Calculations on Co₇NiTi₄ (space group P2/m, #10) (at a pressure of 5 GPa) with CHGNet 0.3.0 (machine-learned potential) yield a wavenumber of the lowest-lying optical phonon at the Brillouin zone centre (negative if imaginary) of -110.0 cm^-1. Calculations on TiVC (space group R-3m) with PBEsol yield a wavenumber of the lowest-lying optical phonon at the Brillouin zone centre (negative if imaginary) of -57.00 cm^-1. With r²SCAN, we obtain for Au₂S₄SiZn (space group I-4, #82) a wavenumber of the lowest-lying optical phonon at the Brillouin zone centre (negative if imaginary) of -39.17 cm^-1. Calculations on In3GaP3As (space group Pm) (at 4 GPa) with r²SCAN yield a wavenumber of the lowest-lying optical phonon at the Brillouin zone centre (negative if imaginary) of 52.99 cm^-1. With PBEsol, we obtain for Ge₂Pd₂Y (space group I4/mmm, #139) a wavenumber of the lowest-lying optical phonon at the Brillouin zone centre (negative if imaginary) of 80.14 cm^-1. With MEAM (force field), we obtain for L10 PtV a wavenumber of the lowest-lying optical phonon at the Brillouin zone centre (negative if imaginary) of 251.0 cm^-1. Calculations on I₃Sc (space group R-3, #148) (-1.5% (0001) biaxial strain) with HSE06+D3 yield a wavenumber of the lowest-lying optical phonon at the Brillouin zone centre (negative if imaginary) of 41.55 cm^-1. Calculations on AuMgNNi₂ (space group P4/mmm, #123) with HSE06 yield a wavenumber of the lowest-lying optical phonon at the Brillouin zone centre (negative if imaginary) of 55.14 cm^-1. With PET-OMAD-S (machine-learned potential), we obtain for Ga₂NP (space group P4/mmm, #123) (+2.4% (001) biaxial strain) a wavenumber of the lowest-lying optical phonon at the Brillouin zone centre (negative if imaginary) of -264.0 cm^-1. With PET-MAD-S 1.6+D3(BJ) (machine-learned potential), we obtain for AuInS2 (space group R-3m) a wavenumber of the lowest-lying optical phonon at the Brillouin zone centre (negative if imaginary) of 62.95 cm^-1. With HSE06, we obtain for MgSr₄Zn (space group P4/mmm, #123) a wavenumber of the lowest-lying optical phonon at the Brillouin zone centre (negative if imaginary) of 39.75 cm^-1. Calculations on InAl4P3As2 (space group R3m) (at 4.5 GPa) with PBEsol yield a wavenumber of the lowest-lying optical phonon at the Brillouin zone centre (negative if imaginary) of 42.21 cm^-1, a mean clamped-ion dielectric constant of 9.080, an orientationally averaged refractive index in the long-wavelength limit of 3.013 and a birefringence n_∥ − n_⊥ relative to the optic axis of 0.024.